[r2SCAN+rVV10//rev-vdW-DF2] reaction SiN(CH3)2* + H* → HN(CH3)2* + Si* on Sc/Si-terminated ScSi(010) (axes c < a < b) (remark: not checked against measurements): ΔE of reaction with adsorbates at infinite separation = -0.16 eV
[r2SCAN+rVV10] α-cristobalite SiO2(101) surface with 4.9 single silanol groups/nm², reaction O-SiH(NMe2)2* + OH → O-SiH(NMe2)(NMeCH2)* + H2O (hydrogen abstraction by a radical; following O-H* + SiH(NMe2)3 → O-SiH(NMe2)2* + HNMe2; the grafted Si is bonded to one O of the surface), lateral cell size 1.63 nm² (remark: not checked against measurements; an electron probably moves, or a bond changes, on adsorption; the surface has already gained unpaired spins): initial-state adsorption energy ΔE_ads (negative if energetically favourable) = -1.88 eV
[LAK on r2SCAN geometries] amorphous In-Zn oxide (In:Zn = 1:5), Zn atom (bonded to 4 O; 2.54 Å from the defect) at interstitial H (charge +1; as a hydroxyl; nearest metals Zn at 2.3 Å, Zn at 2.4 Å, Zn at 2.5 Å, Zn at 2.5 Å and Zn at 2.8 Å) (remark: such values missed their lab check; a learned potential made the glass): ⁶⁷Zn quadrupole coupling constant (C_Q) = 20.4 MHz
[DFT-r2SCAN] BN in F-43m, interstitial Mg at the perfect screw dislocation, b = 1/2⟨110⟩, ξ ∥ ⟨110⟩, lowest-energy core among those found, 10.2 Å of line per defect: dNN(Mg) at the dislocation core, q = 0 = 1.82 Å, Löwdin charge on Mg at the dislocation core in charge state 0 = 1.75 e, separation between the most favourable binding site and the centre of the dislocation core in charge state 0 = 2.6 Å, excess Voronoi volume, in the undecorated dislocation core, of the lowest-energy site for defect charge 0 = 3.1 %